Calculated properties

Compound, Symmetry, System, Functional, Result
xenotime-type HoAsO4, -, -, HSE, V/N 13 Å3/atom
orthorhombic Ca3CdO4, #44, -, "HSE06, with r²SCAN's spin-orbit correction", calculated energy gap of the photodiode's absorbing layer 3.39 eV
tetragonal VPd6Al(112), #123, -, r²SCAN, surface energy 1.6 J m⁻²
monoclinic MgZr4N5, #12, -, "Meep, on r²SCAN", ER of the wire-grid polarizer (WGP) at 248 nm 20.5 dB; TM transmittance of the wire-grid polarizer at 248 nm 53 %
tetragonal CaMg3SiN4, #88, -, r²SCANh, optical dielectric constant 4.42; lowest Γ-point optical vibrational wavenumber 87 1/cm; highest optical phonon frequency for q → 0 including the nonanalytic term 918 1/cm
cuspidine-type La4Ga2O9, -, -, r²SCANh, calculated direct band gap 5.15 eV; crystal density 5.71 g cm⁻³; decomposition energy (negative if stable) -4 meV per atom
monoclinic ScAl3N4, #8, -, HSE, calculated energy band gap 5.1 eV
monoclinic Cu2ZnSiSe3S, #8, -, HSE, calculated energy band gap 1.8 eV
cubic Al8As7P, #216, -, HSE, calculated energy band gap 2.0 eV
Sr4Ti5Si4O22, C2/m, (20-1) surface, r²SCAN, surface energy 1.2 J m⁻²
hexagonal InAlO3, #194, -, HSEsol, static relative permittivity 10
Dion–Jacobson layered perovskite CsBa2Ta3O10, -, -, r²SCANh, ΔHf -3.2 eV per atom